First-principles data

Calculations on a substitutional Pt impurity at the Pd site (PtPd) (site 1 of 3) in Sr2Pd4InAs3 [C222] (on 1 of 12 sublattice sites) with DFT (LDA) yield a N(E) within ~0.4 eV of EF of 0.532 states/eV per atom.